Simulation summary

Calculations on Fe3Ni [Fm-3m] (start: r²SCAN) with G0W0 from r2SCAN yield a lifetime of electrons at 2 eV by G0W0 of 3.6 fs, an inelastic mean free path of electrons at 2 eV by G0W0 of 0.9 nm, a lifetime of holes at 2 eV by G0W0 of 8.8 fs, an inelastic mean free path of holes at 2 eV by G0W0 of 1.6 nm, an inelastic mean free path of electrons at 5 eV by G0W0 of 1.0 nm and a ratio of majority to minority electrons' paths at 2 eV by G0W0 of 45.8. With G0W0 from r2SCAN, we obtain for ordered Ba0.375Sr0.125Ca0.5 [Im-3m] (start: r²SCAN) a lifetime of electrons at 2 eV by G0W0 of 2.3 fs, an inelastic mean free path of electrons at 2 eV by G0W0 of 0.7 nm, a lifetime of holes at 2 eV by G0W0 of 1.2 fs, an inelastic mean free path of holes at 2 eV by G0W0 of 0.6 nm and an inelastic mean free path of electrons at 5 eV by G0W0 of 0.2 nm. With G0W0 from r2SCAN, we obtain for GeSc2Te [R-3m] a lifetime of electrons at 2 eV by G0W0 of 11.2 fs, an inelastic mean free path of electrons at 2 eV by G0W0 of 2.7 nm, an inelastic mean free path of electrons at 5 eV by G0W0 of 0.8 nm, a lifetime of holes at 2 eV by G0W0 of 6.5 fs and an inelastic mean free path of holes at 2 eV by G0W0 of 2.2 nm. Calculations on MgReC2 [P63/mmc] with G0W0 from r2SCAN yield a lifetime of electrons at 2 eV by G0W0 of 4.2 fs, an inelastic mean free path of electrons at 2 eV by G0W0 of 2.5 nm, an inelastic mean free path of electrons at 5 eV by G0W0 of 0.9 nm, a lifetime of holes at 2 eV by G0W0 of 3.2 fs and an inelastic mean free path of holes at 2 eV by G0W0 of 1.6 nm. Calculations on Ag2HgZn2 intermetallic [R-3m] with G0W0 from r2SCAN yield a lifetime of electrons at 2 eV by G0W0 of 16.7 fs, an inelastic mean free path of electrons at 2 eV by G0W0 of 18.2 nm, an inelastic mean free path of electrons at 5 eV by G0W0 of 4.8 nm, a lifetime of holes at 2 eV by G0W0 of 13.1 fs and an inelastic mean free path of holes at 2 eV by G0W0 of 15.7 nm. With G0W0 from r2SCAN, we obtain for ordered Mg0.25Zn0.75Au [P4/mmm] (start: r²SCAN) a lifetime of electrons at 2 eV by G0W0 of 19.3 fs, an inelastic mean free path of electrons at 2 eV by G0W0 of 24.0 nm, a lifetime of holes at 2 eV by G0W0 of 15.4 fs, an inelastic mean free path of holes at 2 eV by G0W0 of 16.7 nm and an inelastic mean free path of electrons at 5 eV by G0W0 of 4.3 nm. Calculations on Cu2In3Sn intermetallic [R3m] with G0W0 from r2SCAN yield a lifetime of electrons at 2 eV by G0W0 of 16.1 fs, an inelastic mean free path of electrons at 2 eV by G0W0 of 20.6 nm, an inelastic mean free path of electrons at 5 eV by G0W0 of 3.5 nm, a lifetime of holes at 2 eV by G0W0 of 11.3 fs and an inelastic mean free path of holes at 2 eV by G0W0 of 9.1 nm. Calculations on 1T'-tantalum ditelluride [C2/m] with G0W0 from r2SCAN yield a lifetime of electrons at 2 eV by G0W0 of 6.0 fs, an inelastic mean free path of electrons at 2 eV by G0W0 of 1.6 nm, an inelastic mean free path of electrons at 5 eV by G0W0 of 1.1 nm, a lifetime of holes at 2 eV by G0W0 of 5.8 fs and an inelastic mean free path of holes at 2 eV by G0W0 of 2.0 nm. With G0W0 from r2SCAN, we obtain for CuAl intermetallic [Pm-3m] a lifetime of electrons at 2 eV by G0W0 of 11.6 fs, an inelastic mean free path of electrons at 2 eV by G0W0 of 17.9 nm, an inelastic mean free path of electrons at 5 eV by G0W0 of 4.4 nm, a lifetime of holes at 2 eV by G0W0 of 16.9 fs and an inelastic mean free path of holes at 2 eV by G0W0 of 17.9 nm. Calculations on PbBi3Sb6 [R3m] (start: r²SCAN) with G0W0 from r2SCAN yield a lifetime of electrons at 2 eV by G0W0 of 17.8 fs, an inelastic mean free path of electrons at 2 eV by G0W0 of 14.9 nm, a lifetime of holes at 2 eV by G0W0 of 7.9 fs, an inelastic mean free path of holes at 2 eV by G0W0 of 5.5 nm and an inelastic mean free path of electrons at 5 eV by G0W0 of 1.8 nm. With G0W0 from r2SCAN, we obtain for Sc3SbTe2 [Immm] a lifetime of electrons at 2 eV by G0W0 of 1.5 fs, an inelastic mean free path of electrons at 2 eV by G0W0 of 0.5 nm, an inelastic mean free path of electrons at 5 eV by G0W0 of 0.8 nm, a lifetime of holes at 2 eV by G0W0 of 11.7 fs and an inelastic mean free path of holes at 2 eV by G0W0 of 5.0 nm. With G0W0 from r2SCAN, we obtain for PtHgSb [F-43m] a lifetime of electrons at 2 eV by G0W0 of 12.7 fs, an inelastic mean free path of electrons at 2 eV by G0W0 of 10.6 nm, an inelastic mean free path of electrons at 5 eV by G0W0 of 2.0 nm, a lifetime of holes at 2 eV by G0W0 of 9.2 fs and an inelastic mean free path of holes at 2 eV by G0W0 of 5.2 nm. With G0W0 from r2SCAN, we obtain for tin monophosphide [P-3m1] a lifetime of electrons at 2 eV by G0W0 of 11.0 fs, an inelastic mean free path of electrons at 2 eV by G0W0 of 7.4 nm, an inelastic mean free path of electrons at 5 eV by G0W0 of 1.8 nm, a lifetime of holes at 2 eV by G0W0 of 11.8 fs and an inelastic mean free path of holes at 2 eV by G0W0 of 8.1 nm. Calculations on copper tin antimonide (Cu3Sn2Sb) [P63/mmc] (start: r²SCAN) with G0W0 from r2SCAN yield a lifetime of electrons at 2 eV by G0W0 of 11.7 fs, an inelastic mean free path of electrons at 2 eV by G0W0 of 11.5 nm, a lifetime of holes at 2 eV by G0W0 of 12.6 fs, an inelastic mean free path of holes at 2 eV by G0W0 of 9.0 nm and an inelastic mean free path of electrons at 5 eV by G0W0 of 2.5 nm. With G0W0 from r2SCAN, we obtain for beta1-Cu3Al [Fm-3m] a lifetime of electrons at 2 eV by G0W0 of 18.9 fs, an inelastic mean free path of electrons at 2 eV by G0W0 of 22.0 nm, an inelastic mean free path of electrons at 5 eV by G0W0 of 4.9 nm, a lifetime of holes at 2 eV by G0W0 of 21.2 fs and an inelastic mean free path of holes at 2 eV by G0W0 of 8.7 nm. Calculations on AgHgCd intermetallic [I4mm] with G0W0 from r2SCAN yield a lifetime of electrons at 2 eV by G0W0 of 18.1 fs, an inelastic mean free path of electrons at 2 eV by G0W0 of 21.7 nm, an inelastic mean free path of electrons at 5 eV by G0W0 of 5.2 nm, a lifetime of holes at 2 eV by G0W0 of 12.6 fs and an inelastic mean free path of holes at 2 eV by G0W0 of 16.3 nm. Calculations on IrGa2 intermetallic [Fm-3m] with G0W0 from r2SCAN yield a lifetime of electrons at 2 eV by G0W0 of 6.6 fs, an inelastic mean free path of electrons at 2 eV by G0W0 of 7.3 nm, an inelastic mean free path of electrons at 5 eV by G0W0 of 2.1 nm, a lifetime of holes at 2 eV by G0W0 of 9.1 fs and an inelastic mean free path of holes at 2 eV by G0W0 of 3.2 nm. Calculations on TiNiZn2 intermetallic [Fm-3m] with G0W0 from r2SCAN yield a lifetime of electrons at 2 eV by G0W0 of 2.2 fs, an inelastic mean free path of electrons at 2 eV by G0W0 of 1.2 nm, an inelastic mean free path of electrons at 5 eV by G0W0 of 0.6 nm, a lifetime of holes at 2 eV by G0W0 of 3.8 fs and an inelastic mean free path of holes at 2 eV by G0W0 of 0.6 nm. With G0W0 from r2SCAN, we obtain for Cu3ZnGa3 [R-3m] (start: r²SCAN) a lifetime of electrons at 2 eV by G0W0 of 14.0 fs, an inelastic mean free path of electrons at 2 eV by G0W0 of 12.6 nm, a lifetime of holes at 2 eV by G0W0 of 16.5 fs, an inelastic mean free path of holes at 2 eV by G0W0 of 9.8 nm and an inelastic mean free path of electrons at 5 eV by G0W0 of 3.7 nm. With G0W0 from r2SCAN, we obtain for magnesium tin nitride (Mg2SnN) [Pbcm] (start: r²SCAN) a lifetime of electrons at 2 eV by G0W0 of 8.6 fs, an inelastic mean free path of electrons at 2 eV by G0W0 of 10.4 nm, a lifetime of holes at 2 eV by G0W0 of 5.1 fs, an inelastic mean free path of holes at 2 eV by G0W0 of 2.1 nm and an inelastic mean free path of electrons at 5 eV by G0W0 of 2.1 nm. With G0W0 from r2SCAN, we obtain for PbBi3 intermetallic [R-3m] a lifetime of electrons at 2 eV by G0W0 of 7.4 fs, an inelastic mean free path of electrons at 2 eV by G0W0 of 13.2 nm, an inelastic mean free path of electrons at 5 eV by G0W0 of 2.5 nm, a lifetime of holes at 2 eV by G0W0 of 6.0 fs and an inelastic mean free path of holes at 2 eV by G0W0 of 6.0 nm. Calculations on calcium gold telluride (Ca4AuTe3) [Pm-3m] (start: r²SCAN) with G0W0 from r2SCAN yield a lifetime of electrons at 2 eV by G0W0 of 3.6 fs, an inelastic mean free path of electrons at 2 eV by G0W0 of 1.9 nm and an inelastic mean free path of electrons at 5 eV by G0W0 of 0.7 nm. With G0W0 from r2SCAN, we obtain for MgAu3 intermetallic [Pm-3m] a lifetime of electrons at 2 eV by G0W0 of 13.0 fs, an inelastic mean free path of electrons at 2 eV by G0W0 of 15.7 nm, an inelastic mean free path of electrons at 5 eV by G0W0 of 4.1 nm, a lifetime of holes at 2 eV by G0W0 of 17.5 fs and an inelastic mean free path of holes at 2 eV by G0W0 of 13.2 nm. With G0W0 from r2SCAN, we obtain for TiPd3 intermetallic [I4/mmm] (start: r²SCAN) a lifetime of electrons at 2 eV by G0W0 of 4.8 fs, an inelastic mean free path of electrons at 2 eV by G0W0 of 1.0 nm, a lifetime of holes at 2 eV by G0W0 of 5.6 fs, an inelastic mean free path of holes at 2 eV by G0W0 of 1.4 nm and an inelastic mean free path of electrons at 5 eV by G0W0 of 1.3 nm.